First-principles data

Within GGA-PBE, Hf₅TaC₄ (P3m1) (keeping the Ti₅TaC₄ lattice) is found to have an electronic density of states near the Fermi level (within about 0.2 eV) of 0.388 states/eV per atom. Within GGA-PBEsol, NiPtTe₂ (P3̄m1) is found to have an electronic density of states near the Fermi level (within about 0.2 eV) of 0.647 states/eV per atom and a mean magnitude of the group velocity on the Fermi surface of 5.108 10⁵ m/s. Within GGA-PBEsol, ScVSn₂ (Pmn2₁) (ferromagnetic) is found to have an electronic density of states near the Fermi level (within about 0.2 eV) of 0.702 states/eV per atom, a degree of spin polarisation around EF of 13.46 % and a highest spin magnetic moment among all atomic sites of 1.344 μB. Within GGA-PBE, L12 NbCo₃ is found to have an electronic density of states near the Fermi level (within about 0.2 eV) of 0.995 states/eV per atom, a mean magnitude of the group velocity on the Fermi surface of 2.553 10⁵ m/s, a G_VRH of 131.4 GPa, a polycrystalline Young's modulus (Hill) of 333.2 GPa, an elastic constant C11 of 366.6 GPa and an elastic constant C12 of 175.4 GPa. rock salt zirconium mononitride was studied in GGA-PBEsol, where its electronic density of states near the Fermi level (within about 0.2 eV) equals 0.322 states/eV per atom and its mean magnitude of the group velocity on the Fermi surface equals 10.47 10⁵ m/s. AuTe₂I (Pmma) was studied in GGA-PBE (remark: doubtful), where its electronic density of states near the Fermi level (within about 0.2 eV) equals 0.146 states/eV per atom. Within GGA-PBE, Li3Al2Bi2 (C2/m) (+2% biaxial strain in the (010) plane) is found to have an electronic density of states near the Fermi level (within about 0.2 eV) of 0.237 states/eV per atom. Within r²SCAN, As (Pm-3m) (remark: doubtful) is found to have an electronic density of states near the Fermi level (within about 0.2 eV) of 0.381 states/eV per atom. Au₄Cu (R3̄m) (keeping the Au₄Ag lattice) was studied in RPBE, where its electronic density of states near the Fermi level (within about 0.2 eV) equals 0.302 states/eV per atom. Within LDA, WTi₃Si₄ (Pmm2) (under 4 GPa) is found to have an electronic density of states near the Fermi level (within about 0.2 eV) of 0.504 states/eV per atom. cadmium germanium diphosphide (R3m) (keeping the PbGeP₂ lattice) was studied in r2SCAN+rVV10, where its electronic density of states near the Fermi level (within about 0.2 eV) equals 0.335 states/eV per atom and its mean magnitude of the group velocity on the Fermi surface equals 3.479 10⁵ m/s. beta-tin elemental silicon was studied in GGA-PBE, where its electronic density of states near the Fermi level (within about 0.2 eV) equals 0.353 states/eV per atom and its mean magnitude of the group velocity on the Fermi surface equals 12.78 10⁵ m/s. PdNi3Si4 (Pm) (-1.5% biaxial strain in the (001) plane) was studied in GGA-PBEsol, where its electronic density of states near the Fermi level (within about 0.2 eV) equals 0.278 states/eV per atom, its total energy per atom referenced to zero strain equals 5.666 meV per atom and its average in-plane stress (tensile positive) equals -4.759 GPa. Within vdW-DF2, ordered Hf₀.₂₅Ti₀.₇₅Si (Pmmm) (+4.5% biaxial (001) strain at constant perpendicular cell length) is found to have an electronic density of states near the Fermi level (within about 0.2 eV) of 0.598 states/eV per atom. Within rev-vdW-DF2, ordered MnGa₀.₇₅Al₀.₂₅ (Pmmm) (keeping the Ti₄Ga₃Al lattice) is found to have an electronic density of states near the Fermi level (within about 0.2 eV) of 0.590 states/eV per atom, a degree of spin polarisation around EF of -38.39 % and a highest spin magnetic moment among all atomic sites of 2.761 μB. ScMg2TaS6 (Fm-3m) was studied in GGA-PBE, where its electronic density of states near the Fermi level (within about 0.2 eV) equals 0.378 states/eV per atom. Within rev-vdW-DF2, Rb₂WCl₆ (Fm3̄m) is found to have an electronic density of states near the Fermi level (within about 0.2 eV) of 1.167 states/eV per atom. CoPtTe₂ (P3̄m1) was studied in GGA-PBE, where its electronic density of states near the Fermi level (within about 0.2 eV) equals 0.758 states/eV per atom and its mean magnitude of the group velocity on the Fermi surface equals 4.047 10⁵ m/s. PtSiCSn (P3m1) (biaxial ε∥ = -0.75%, (0001) plane) was studied in LDA, where its electronic density of states near the Fermi level (within about 0.2 eV) equals 0.282 states/eV per atom. Within GGA-PBEsol, iron platinum (Pm3̄m) (remark: not the ground state) is found to have an electronic density of states near the Fermi level (within about 0.2 eV) of 1.381 states/eV per atom, a mean magnitude of the group velocity on the Fermi surface of 3.081 10⁵ m/s, a degree of spin polarisation around EF of -82.32 % and a highest spin magnetic moment among all atomic sites of 2.961 μB. As measured, FePt (CuAuI type, P4/mmm) has an ordered moment of 2.8 μB (for Fe, 300 K, atomically ordered). Within GGA-PBEsol, LiAlPI (P6₃mc) (biaxial ε∥ = -2%, (0001) plane) (remark: doubtful) is found to have an electronic density of states near the Fermi level (within about 0.2 eV) of 0.158 states/eV per atom. Within PW91, ordered Si₂.₅Ge₀.₅C₂ (R3m) is found to have an electronic density of states near the Fermi level (within about 0.2 eV) of 0.186 states/eV per atom. Cu3AsSe2S2 (Cmm2) (on the lattice of Cu3TaSe2S2) was studied in MS2 (remark: doubtful), where its electronic density of states near the Fermi level (within about 0.2 eV) equals 0.228 states/eV per atom. Within LAK, Ta₂Nb₂VN₅ (C2/m) is found to have an electronic density of states near the Fermi level (within about 0.2 eV) of 0.436 states/eV per atom.